Simulation summary

r2SCAN+rVV10 run on TiRbIBr4 [C2/m, #12] finished: main component V_zz of the EFG tensor at Rb = -1.06 ×10²¹ V/m², Rb quadrupolar asymmetry parameter η_Q = 0.16, magnitude of C_Q(Rb) = 3.42 MHz, Rb NQR frequency ν_NQR (highest line) = 1.72 MHz, main component V_zz of the EFG tensor at Ti = -2.15 ×10²¹ V/m², Ti quadrupolar asymmetry parameter η_Q = 0.88
DFT (r2SCAN) run on NaPbClF2 [Cmcm] finished: enthalpy of formation = -2.38 eV/atom
DFT (r2SCAN) run on Ga2InBaGe [Imm2, #44] finished: 4p-projected electron count per Ge site in the occupied bands = 3.0, mean energy of the filled germanium 4p states measured from the Fermi level = -3.27 eV
r2SCAN+rVV10 run on CsBeUS4 [P21/m] finished: E above hull = 45 meV per atom, cohesive energy = 4.75 eV/atom, crystal density = 4.98 g/cm3, SOC-corrected formation energy = -1.485 eV/atom
DFT (r2SCAN) run on EuSiN2 [I-42d, #122] finished: average volume per atom = 12.9 Å³ per atom
DFT (r2SCAN) run on ScBiO3 [Pnma, #62] finished: band gap pressure coefficient = 5.2 meV/GPa, calculated hydrostatic deformation potential of the gap (dE_g/dlnV) = -0.83 eV, calculated hydrostatic deformation potential of the lowest direct gap (dE/d ln V) = -0.54 eV, hydrostatic bulk modulus = 160 GPa
DFT (r2SCAN) run on Al5Pd6Sc [Cmmm, #65] (remark: metallic, and in good metals electrons carry most of the heat) finished: bulk modulus divided by modulus of rigidity = 3.14, longitudinal wave velocity = 5.45 km s⁻¹, sound velocity v_T (shear mode) = 2.58 km s⁻¹, average sound velocity = 2.90 km s⁻¹, characteristic Debye temperature Θ = 352 K, minimum lattice thermal conductivity κ_min = 0.98 W/(m K)
DFT (r2SCAN) run on Pd5MgYP2 [P4/mmm, #123] finished: shear modulus G = 58.2 GPa, Young modulus = 154 GPa, Poisson's ratio σ = 0.32, crystal density = 8.27 g/cm3, hydrostatic bulk modulus = 145 GPa, universal anisotropy index A^U = 0.29